Computed values

* low-density amorphous InGaZnO4 (5.24 g/cm³), O atom (neighbours Zn at 1.93 Å (which has 4 O), Zn at 1.95 Å (4 O), In at 2.10 Å (5 O), Zn at 2.31 Å (4 O)), defect-free, quenched sample 8, 1 eV broadening, energy scale calibrated to ZnO's measured peak: r²SCAN with a full core hole (remark: such values missed their lab check; a learned potential made the glass) O K-edge absorption onset at a cross section of 0.25 Mb 531.79 eV, O K-edge XAS intensity-weighted average energy (IWAE, 528–548 eV) 538.39 eV, E_peak (O K-edge XAS, peak 1 of 4) 534.1 eV, position of the 2nd of 4 oxygen K-edge absorption peaks 536.9 eV, position of the 3rd of 4 oxygen K-edge X-ray absorption peaks 539.7 eV, O K-edge XANES peak energy (peak 4 of 4) 542.7 eV